trigonal EuMg5Sb4 (P-3m1) | HSE06 | theoretical bandgap energy 0.57 eV
trigonal Ba3Bi2RuO9 (P-3c1) | r²SCAN | net magnetization 0.00 μB per atom
VHSe2 (R3m) | r2SCAN+rVV10 | theoretical bandgap energy 0.97 eV
monoclinic BiSc4Te2Se (P2/m) | r²SCAN | E_f -1.29 eV per atom
orthorhombic YAuGeS3 (Cmcm) | r²SCAN | theoretical bandgap energy 1.01 eV
Sc3MnGa3Ge2 (P-62m) | r2SCAN+SOC | MAE density 0.11 MJ/m³ | magnetic anisotropy energy (MAE) 0.11 meV per magnetic atom
orthorhombic ScTa3Ru4 (Pmmm) | r²SCAN | shortest Ta–Ru bond length 2.68 Å | shortest Sc–Ru bond length 2.74 Å
V4WRh (C2/m) | r²SCAN | ρλ product along the least favorable axis 13.6 ×10⁻¹⁶ Ω m²
Rb4YbI6 (R-3c) | r2SCAN+SOC | valence-band spin splitting 0.00 meV | VB spin-splitting coefficient α 0.00 eV Å | conduction-band spin splitting 0.00 meV | k-linear conduction-band spin-splitting coefficient 0.00 eV Å
orthorhombic MoO2Br2 (Pmm2) | HSE06 | theoretical bandgap energy 1.47 eV
orthorhombic ScZnGaGe (Pmmm) | r²SCAN | Fermi-level density of states 0.40 per eV per atom
rhombohedral HfNb2Co9 (R-3m) | r²SCAN | Fermi-level density of states 1.10 per eV per atom
Ti5S8 (C2/m) | r²SCAN | single-crystal elastic constant C44 59.0 GPa | single-crystal elastic constant C55 50.8 GPa | single-crystal elastic constant C66 51.8 GPa | single-crystal elastic constant C15 0.8 GPa | single-crystal elastic constant C25 -8.9 GPa | single-crystal elastic constant C35 3.6 GPa
triclinic C10H12ClCuNO4 (P-1) | r2SCAN+rVV10 shifted to the HSE06 gap | threshold energy for direct absorption of 1 per micrometer 4.48 eV | theoretical optical absorption onset relative to E_g 0.33 eV | threshold energy for direct absorption of 10 per micrometer 4.53 eV | 589 nm absorption coefficient due to k-conserving transitions 0.00 per μm | ideal solar cell efficiency for a 0.5 μm thick absorber with direct absorption only 0.0 %
Fe7CoN2 (Fm-3m) | r²SCAN | CIELAB lightness L* 74 | a* coordinate in CIELAB color space 0.00 | b* 0.00 | CIELAB chroma 0.00
orthorhombic Y3AsO6 (Cmc21) | r²SCAN | number of electrons in occupied 2p states per O atom 4.9 | oxygen 2p band centre (filled states only, valence band top at zero) -2.96 eV
triclinic KAg2IrBr8 (P-1) | r2SCAN+rVV10 | number of electrons in occupied 4p states per Br atom 5.3 | DOS-weighted average of E − E_F over occupied Br 4p states -2.50 eV
orthorhombic Y2CoPtAl4 (Amm2) | r²SCAN | shortest Co–Al bond length 2.43 Å | shortest Pt–Al bond length 2.55 Å | shortest Y–Co bond length 2.80 Å | shortest Y–Pt bond length 2.88 Å
monoclinic Cs2ReI4Cl2 (C2/m) | r2SCAN+rVV10 | number of electrons in occupied 3p states per Cl atom 5.5 | chlorine 3p band centre (filled states only, valence band top at zero) -2.85 eV
orthorhombic Ca2Si | GW (G0W0 from r2SCAN) | theoretical smallest direct gap 0.90 eV | quasiparticle weight at the valence band maximum 0.72 | quasiparticle residue at the bottom of the conduction band 0.74; vs experiment: band gap = 0.9 eV (298 K)
MnSc3Se6 (R3) | HSE06 | theoretical bandgap energy 0.00 eV
triclinic C16H28MnN10O10 (P-1) | r2SCAN+rVV10 | E_f -0.43 eV per atom
Ti2CrRu (P4/mmm) | r²SCAN | shortest Ti–Ru bond length 2.65 Å | shortest Ti–Cr bond length 2.67 Å
tetragonal Sn3Sb (P4/mmm), 119Sn Mössbauer effect | r2SCAN+rVV10 | average isomer shift relative to CaSnO3 or SnO2 2.45 mm/s